Simulation summary

| Compound | Symmetry | Case | Functional | Remark | Result |
|---|---|---|---|---|---|
| AlRh | Pm-3m | solute Cd atoms, rich limits set by the pure elements or spontaneous vacancies, ignoring other compounds | optB86b-vdW on r2SCAN geometries | the same calculation in r2SCAN missed its lab check | Rh-rich equilibrium activation enthalpy of diffusion via V_Al, with its most stable site as the zero of energy 2.10 eV; activation energy for Al-vacancy-mediated diffusion at equilibrium under Al-rich conditions, referenced to the most stable site 3.83 eV |
| Ru2Al3 | I4/mmm | dissolved V, rich limits set by the pure elements or spontaneous vacancies, ignoring other compounds | RPBE on r2SCAN geometries | the same calculation in r2SCAN missed its lab check | Ru-rich equilibrium activation enthalpy of diffusion via V_Al, with its most stable site as the zero of energy 2.59 eV; activation energy for Al-vacancy-mediated diffusion at equilibrium under Al-rich conditions, referenced to the most stable site 4.43 eV |